* CaV2O6 (C2/m): DFT-r2SCAN calculated density 3.10 g/cc, formation energy ΔE_cp relative to the most competing phases -12 meV/atom, cohesive energy of the solid 5.98 eV/atom
* Hg3TeO6 (#206): DFT-r2SCAN net magnetic moment μ 0.00 μB per atom